DFT results

| Formula | Symmetry | System | Method | E(ε) − E(0) [meV per atom] | Longitudinal stress in uniaxial tension (+) or compression (−) [GPa] |
|---|---|---|---|---|---|
| Zn5SSe2Te2 | R3m | +2.4% uniaxial strain along [11-20] | Stillinger-Weber (force field) | 4.427 | 2.321 |